DFT results

With r²SCAN+rVV10//rev-vdW-DF2, we obtain for the reaction step from MoO2F2* and BH2* to MoO2F* and BH2F* on the Mo(110) facet (remark: this method puts whole depositions too far uphill) a reaction energy (each species adsorbed separately) of 0.05 eV.

Calculations on the band of the skeletal bend at Mo bonded to Cl and three O (mixed with the skeletal bend at In bonded to six O; 3 modes per cell) at the reacting site after the step O-H* + MoO2Cl2 → O-MoO2Cl* + HCl on hydroxylated (111) surface of bixbyite In2O3 with a bridging OH density of 3.4 nm⁻² (1.8 nm² per periodic cell) with r²SCAN+rVV10 (remark: such values missed their lab check in r2SCAN+rVV10; the product may have lower forms) yield a harmonic wavenumber of the band's lowest mode of 335 cm-1, a harmonic wavenumber of the band's highest mode of 343 cm-1, a harmonic wavenumber (as seen by a field normal to the surface) of 343 cm-1 and a harmonic wavenumber (as seen by a field parallel to the surface) of 338 cm-1.

With r²SCAN+rVV10, we obtain for the reaction N-H* + Ti(NMe2)4 → N-Ti(NMe2)3* + HNMe2 (Ti(NMe2)4 = tetrakis(dimethylamido)titanium) at a full inhibitor layer of acetylacetone (enol) (bound by Hacac + NH2* → C5H7O2* + NH3; 3.4 per nm²), less one molecule per cell, on non-crystalline Si3N4 with 4.3 surface NH2 and 4.3 surface NH per square nanometer (in-plane cell area 1.16 nm²) (remark: not checked against measurements; its edge-sharing tetrahedra may be unusually reactive; one patch of a glass that a learned potential made; the slab has a lower form) a reaction energy (from the separated reactants to the adsorbed products) of 1.50 eV and a reaction energy (from the separated reactants to the separated products) of 0.55 eV.

With rev-vdW-DF2, we obtain for the elementary step Co(C2H5)Cl* → Co(C2H4)Cl* + H* at the Al/Co-terminated (110) surface of CoAl (remark: the program warned about an electronic state; the barrier may be too low, as DFT didn't follow the whole path) a C-H distance in the transition state (breaking bond) of 1.67 Å, a magnitude of the transition state's imaginary frequency (rigid slab) of 730 cm-1, a net Bader charge on the adsorbate in the transition state of -1.03 e and a zero-point correction to the forward barrier of -0.11 eV.

With RPBE-D3//r²SCAN+rVV10, we obtain for C2H2 adsorbed on OH-terminated amorphous Al2O3 (7.2 OH nm⁻²) (coverage 0.90 per nm², reacted: C2H3O (with OH from the surface, on Al)) (remark: not checked against measurements; one small patch, and a learned potential made the glass; the surface is metastable, as it has a lower form; other products may be lower) a reactive adsorption energy from the gas (negative if exothermic) of -0.70 eV.

With r²SCAN-D4/SMD//B3LYP-D4, we obtain for the CH3C(O)OOH + SiHF(GeH3)2 reaction yielding CH3COOH + SiHF(GeH3)(OGeH3) in water (solutes in molecular (undissociated) form, 1 M in pure water, implicit solvation only) (remark: checked against only a few measurements) a Gibbs energy of reaction at 25 °C of -440.4 kJ/mol.

Calculations on a Si dangling bond (backed by two O and one Si) with added Cl near the interface of SiO2 on Si(110) (z = 1.4 Å into amorphous SiO2, with z = 0 at interface 1) with HISS (remark: one site in one model; the site was built around H, so may be tight; a lower structure may be missing; not checked against measurements) yield a passivation reaction energy (negative if exothermic) exchanging atoms with Cl2 molecules (Fermi level at mid-gap of Si) of -2.86 eV and a passivation reaction energy (negative if exothermic) from HCl, releasing 1/2 H2 (Fermi level at mid-gap of Si) of -1.84 eV.

With r²SCAN molecular dynamics, we obtain for the recoil ejection of O from the surface of initially bare TiN(100), then modified (N replaced by 2 O: 5.6 per nm²) (PKA: O with 2 O–Ti bonds to the surface, depth from topmost atom: 0.02 Å, E_PKA = 11.93 eV, direction: outward normal, cell: 0.71 nm², temperature: 0 K, one trajectory) a force pulling the O back (at 4.6 fs) of 4.14 eV/Å, a force pulling the O back (at 9.68 fs) of 4.29 eV/Å, a force pulling the O back (at 14.42 fs) of 2.54 eV/Å, a force pulling the O back (at 20.62 fs) of 2.33 eV/Å, a force pulling the O back (at 27.34 fs) of 2.08 eV/Å and a force pulling the O back (at 34.65 fs) of 1.57 eV/Å.